Computed values

* O6 Ti1 Y2 Zn1 [R-3, #148]: PBEsol lowest optical phonon frequency at Γ (imaginary shown as negative) 20.58 cm-1, average electronic part of the relative permittivity 5.322, long-wavelength index of refraction (isotropic average) 2.307, birefringence (ne − no) -0.023
* ordered Cd0.6Mg0.4S0.8Te0.2 [R3m, #160]: HSE06 theoretical direct band gap 1.440 eV